## NbAu4Ag (No. 123)
r²SCAN-L results
calculated band gap: 0.0 eV

## Ca2Ni12P7 (No. 174), substitutional Sr on the Ca site (SrCa) (15-fold site), 1 of 4 replaced
optB88-vdW results
density of states within about 0.4 eV of the Fermi level: 0.557 states/eV per atom

## Sr2Pt3Sn (No. 166), substitutional Na on the Sr site (NaSr), 1 of 8 replaced
r2SCAN results
substitution energy: 0.8 eV

## BaLaCuS3 (No. 62), substitutional Zn on the Cu site (ZnCu), 1 of 8 replaced
r²SCAN+SOC results
remark: doubtful: it includes the strain energy of another functional's geometry
substitution energy: 0.4 eV

## ThSi2-type yttrium disilicide, substitutional Ag on the Y site (AgY), 1 of 18 replaced
r²SCAN+SOC results
density of states within about 0.4 eV of the Fermi level: 0.414 states/eV per atom

## Sn (P63/mmc), (0001) surface, 15.1 Å film, hydrogen-capped
PBEsol results
density of states within about 0.2 eV of the Fermi level: 0.028 states/eV per atom

## La5YAg4 (P4/mmm), (110) surface, 7.9 Å film
HSE06 results
remark: doubtful: it includes the strain energy of another functional's geometry
surface energy: 0.8 J/m2

## LaFeIrSi2 (No. 119)
r²SCAN+rVV10 results
formation energy: -0.8 eV/atom

## Li2TlCl3, slab model of the (010) surface, approximately 8 Å thick, indexed in the ordered unit cell, with Rb on the outermost Tl sites
PBEsol results
mean distance to the nearest neighbour: 2.514 Å
height between the outermost atoms: 5.410 Å
distance from a replaced site to the nearest atom of the rest of the film: 3.250 Å

## Ga3AlP2Sb2 (No. 5), neutral Ga-on-Sb antisite (GaSb), pure-element reservoirs, 32-atom supercell
AM05 results
remark: doubtful: it includes the strain energy of another functional's geometry
formation energy: 1.6 eV

## Ti5Ge (No. 65), (010) surface plane, film 19.1 angstroms in thickness
r2SCAN results
work function: 4.6 eV

## Al6P3As2Sb (No. 8), neutral Sb-on-Al antisite (SbAl) (site 2 of 6), pure-element reservoirs, 72-atom supercell
MS0 results
remark: doubtful: it includes the strain energy of another functional's geometry
formation energy: 3.2 eV

## Ag2In (No. 62)
optPBE-vdW results
density of states within about 0.4 eV of the Fermi level: 0.296 states/eV per atom

## ordered Cd0.75Zn0.25S (No. 6), neutral Cd vacancy defect (VCd) (site 6 of 6), pure-element reservoirs, 32-atom supercell
LDA results
remark: doubtful: it includes the strain energy of another functional's geometry
formation energy: 4.0 eV

## La3Co2Ni4 (No. 12), (010) surface plane, film 5.9 angstroms in thickness
r²SCAN+rVV10 results
work function: 3.3 eV

## Sc9HfAl2 (No. 123), neutral Sc-on-Al antisite (ScAl), calculated in a cell of 24 atoms
r²SCAN-L results
density of states within about 0.4 eV of the Fermi level: 1.383 states/eV per atom

## NiRe2O8 (P-3m1)
rVV10 results
hole mass (harmonic mean over directions): 3.402 m_e
largest spin moment on one atom: 1.622 μB

## ordered Sr0.5Ca1.5Ge (No. 26), (110) surface plane, film 12.8 angstroms in thickness
HSE06 results
electron affinity: 2.0 eV

## V3Rh2Pt (No. 123)
PBEsol results
elastic constant C33: 426.8 GPa
elastic constant C44: 147.5 GPa
Poisson's ratio (Hill average): 0.296
longitudinal speed of sound in a polycrystal: 6.108 km/s
transverse speed of sound in a polycrystal: 3.287 km/s
elastic Debye temperature: 460.1 K

## yttrium orthoaluminate (No. 62), substitutional C on the O site (CO) (5-fold site), 1 of 24 replaced
r²SCAN+D3(BJ)-ATM results
net spin moment of the cell: 2 μB
largest spin moment on one atom: 0.928 μB

## Mg5VO6 (C2/m), S substituting for O (site 2 of 2), 1 in 18
HSE06 results
calculated widest gap near the Fermi level: 2.932 eV
calculated gap between filled and empty levels: 2.932 eV
net spin moment of the cell: 9 μB
largest spin moment on one atom: 2.403 μB

## Fe7InC2 (No. 225)
BEEF-vdW results
formation energy: 0.1 eV/atom

## pyrite-type SnN2, (001) surface plane, film 7.6 angstroms in thickness
PBEsol results
electron affinity: 3.9 eV

## Pt5InBi (No. 123)
MVS results
density of states within about 0.4 eV of the Fermi level: 0.312 states/eV per atom